Simulation summary

[LAK] V_N in a TiN(001)/a-HfO₂/TiN(001) stack, outermost electrode layer at interface 1, site coordinated by 5 Ti, 8.6×10¹³ cm⁻² (remark: one site in one model; only its sign was checked against measurements): change in electron barrier height, ΔΦB,n (positive = higher EWF) = -0.05 eV